DFT results

Pd5 Si1 (Amm2), constrained to the Cu₅Si lattice
functional: DFT (PBEsol)
density of electronic states g(E) within roughly 0.2 eV on either side of the Fermi level: 0.623 states/eV per atom

Al4 Cu1 Ni3 (P2/m)
functional: DFT (PBEsol)
density of electronic states g(E) within roughly 0.2 eV on either side of the Fermi level: 0.326 states/eV per atom

Al1 Fe2 V1 (P4/mmm)
functional: hybrid DFT (HSE06)
density of electronic states g(E) within roughly 0.2 eV on either side of the Fermi level: 0.127 states/eV per atom

Pt2 Ta1 Ti1 (P4/mmm), constrained to the TaTiRu₂ lattice
functional: DFT (PBEsol)
density of electronic states g(E) within roughly 0.2 eV on either side of the Fermi level: 1.248 states/eV per atom
Fermi velocity averaged over the Fermi surface: 4.272 10⁵ m/s

Ca1 Co1 Ge1 (P4/nmm), 6 GPa
functional: DFT (PBEsol)
density of electronic states g(E) within roughly 0.2 eV on either side of the Fermi level: 0.638 states/eV per atom
modulus of rigidity (Hill average): 51.84 GPa
Hill Young's modulus EH: 132.8 GPa
elastic stiffness c11: 184.1 GPa
elastic stiffness c12: 67.05 GPa
elastic stiffness c13: 71.14 GPa

Ag1 Co6 Ni1 (P4/mmm)
functional: optPBE-vdW
density of electronic states g(E) within roughly 0.2 eV on either side of the Fermi level: 1.234 states/eV per atom
spin polarization near EF: -76.40 %
largest atomic spin magnetic moment: 1.709 Bohr magnetons

In3 Pt4 Sn1 (Fmmm), constrained to the Pt₄In₃Ga lattice
functional: rev-vdW-DF2
density of electronic states g(E) within roughly 0.2 eV on either side of the Fermi level: 0.362 states/eV per atom

Ba1 Mo1 Se3 (P6₃/mmc), 1 GPa
functional: DFT (r2SCAN)
density of electronic states g(E) within roughly 0.2 eV on either side of the Fermi level: 0.388 states/eV per atom
spin polarization near EF: 66.20 %
largest atomic spin magnetic moment: 1.386 Bohr magnetons

Al1 Ni5 (P4/mmm)
functional: hybrid DFT (HSE06)
remark: doubtful: the cell isn't fully relaxed
density of electronic states g(E) within roughly 0.2 eV on either side of the Fermi level: 0.298 states/eV per atom
spin polarization near EF: -18.66 %
largest atomic spin magnetic moment: 0.882 Bohr magnetons

F6 H1 Pd1 (C2/m), (001) plane strained biaxially by +0.75%
functional: r2SCAN+D3(BJ)
remark: doubtful: the average over energy may be far from the value at the Fermi level itself, and can even change the other way
density of electronic states g(E) within roughly 0.2 eV on either side of the Fermi level: 0.663 states/eV per atom

ordered Sr₀.₅Ca₀.₅AuGa (P3̄m1), ε_[0001] = -3%, uniaxial
functional: hybrid DFT (HSE06)
remark: doubtful: the k-mesh, or the interpolation on it, may be too coarse
density of electronic states g(E) within roughly 0.2 eV on either side of the Fermi level: 0.380 states/eV per atom

Ga2 La1 Zn4 (Cmmm)
functional: DFT (PBEsol)
density of electronic states g(E) within roughly 0.2 eV on either side of the Fermi level: 0.322 states/eV per atom
modulus of rigidity (Hill average): 41.21 GPa
Hill Young's modulus EH: 106.0 GPa
Poisson's ratio νH in the Hill approximation: 0.286
speed of sound (longitudinal, polycrystalline): 4.339 km/s
polycrystalline shear wave velocity: 2.375 km/s

FeB-type manganese monoboride (Pnma)
functional: DFT (r2SCAN)
density of electronic states g(E) within roughly 0.2 eV on either side of the Fermi level: 0.218 states/eV per atom
spin polarization near EF: 0.40 %
largest atomic spin magnetic moment: 2.174 Bohr magnetons

WNi4 (I4/m)
functional: DFT (PBEsol)
density of electronic states g(E) within roughly 0.2 eV on either side of the Fermi level: 0.922 states/eV per atom

LaGdNi4Ga2 (P-6m2)
functional: PBEsol+U
density of electronic states g(E) within roughly 0.2 eV on either side of the Fermi level: 0.636 states/eV per atom
spin polarization near EF: 4.32 %
largest atomic spin magnetic moment: 6.922 Bohr magnetons

CoZn (Pmmn), on the lattice of PdZn
functional: PBEsol+SOC
density of electronic states g(E) within roughly 0.2 eV on either side of the Fermi level: 0.930 states/eV per atom
largest atomic spin magnetic moment: 1.558 Bohr magnetons
magnitude of the largest atomic orbital magnetic moment: 0.118 Bohr magnetons

Ni4AgSn2Sb (I4/mmm), on the lattice of Ni4InSn2Sb
functional: DFT (PBEsol)
density of electronic states g(E) within roughly 0.2 eV on either side of the Fermi level: 0.695 states/eV per atom

Fe1 Mn1 Pt2 (Pmmm)
functional: DFT (r2SCAN)
remark: not the ground state
density of electronic states g(E) within roughly 0.2 eV on either side of the Fermi level: 0.482 states/eV per atom
Fermi velocity averaged over the Fermi surface: 5.382 10⁵ m/s
spin polarization near EF: -51.32 %
modulus of rigidity (Hill average): 84.58 GPa
Hill Young's modulus EH: 221.8 GPa
largest atomic spin magnetic moment: 4.091 Bohr magnetons

Ag1 Hf1 Mg1 Ti1 (P4mm)
functional: optB88-vdW
density of electronic states g(E) within roughly 0.2 eV on either side of the Fermi level: 0.590 states/eV per atom
Fermi velocity averaged over the Fermi surface: 3.412 10⁵ m/s

SrWAs3 (C2/m)
functional: rMS-RPBEl
density of electronic states g(E) within roughly 0.2 eV on either side of the Fermi level: 0.398 states/eV per atom

NbV3Mo2Si2 (Pmm2), +1.5% uniaxial strain along [010]
functional: DFT (PBEsol)
density of electronic states g(E) within roughly 0.2 eV on either side of the Fermi level: 0.683 states/eV per atom
elastic strain energy: 3.515 meV per atom
uniaxial stress (tension positive): 5.235 GPa

Fe1 Nb8 (Fmmm), 4 GPa
functional: BLYP
density of electronic states g(E) within roughly 0.2 eV on either side of the Fermi level: 0.949 states/eV per atom

Bi2 Fe1 Nb6 (P6̄2m)
functional: DFT-LDA
density of electronic states g(E) within roughly 0.2 eV on either side of the Fermi level: 0.817 states/eV per atom

As1 Ca1 Hg1 (P6₃/mmc)
functional: hybrid DFT (HSE06)
density of electronic states g(E) within roughly 0.2 eV on either side of the Fermi level: 0.315 states/eV per atom

Al3 Cu4 Sn3 (P3m1)
functional: DFT (r2SCAN)
remark: doubtful
density of electronic states g(E) within roughly 0.2 eV on either side of the Fermi level: 0.255 states/eV per atom

As1 In4 N2 Sb1 (P4̄m2), ε_[100] = +1.5%, uniaxial
functional: DFT (r2SCAN)
density of electronic states g(E) within roughly 0.2 eV on either side of the Fermi level: 0.225 states/eV per atom
elastic strain energy: 0.625 meV per atom
uniaxial stress (tension positive): 0.743 GPa

VSCl (C2/m), -0.8% uniaxial strain along [010]
functional: r2SCAN-L
remark: doubtful: the average over energy may be far from the value at the Fermi level itself, and can even change the other way
density of electronic states g(E) within roughly 0.2 eV on either side of the Fermi level: 0.650 states/eV per atom

Al1 Ga6 La1 (P4/mmm), uniaxial [110] strain of +3%, laterally clamped
functional: DFT (r2SCAN)
remark: doubtful
density of electronic states g(E) within roughly 0.2 eV on either side of the Fermi level: 0.357 states/eV per atom
elastic strain energy: 3.879 meV per atom

Al6 Co1 Ni1 Pt2 (Pm), (001) plane strained biaxially by +4.5%
functional: r2SCAN-L
density of electronic states g(E) within roughly 0.2 eV on either side of the Fermi level: 0.320 states/eV per atom

Fe1 Ni6 W1 (P4/mmm)
functional: DFT-LDA
density of electronic states g(E) within roughly 0.2 eV on either side of the Fermi level: 1.264 states/eV per atom
spin polarization near EF: -44.14 %
largest atomic spin magnetic moment: 2.805 Bohr magnetons

Ag1 K2 (P6/mmm)
functional: hybrid DFT (HSE06)
density of electronic states g(E) within roughly 0.2 eV on either side of the Fermi level: 0.349 states/eV per atom
Fermi velocity averaged over the Fermi surface: 8.019 10⁵ m/s

Mo1 O2 V1 (R3̄m)
functional: DFT (r2SCAN)
density of electronic states g(E) within roughly 0.2 eV on either side of the Fermi level: 0.679 states/eV per atom
Fermi velocity averaged over the Fermi surface: 3.491 10⁵ m/s